ilmenite-type MnZnO<sub>3</sub>, neutral O vacancy (V<sub>O</sub>) / r2SCAN / change in net spin moment caused by a single vacancy: 2 μB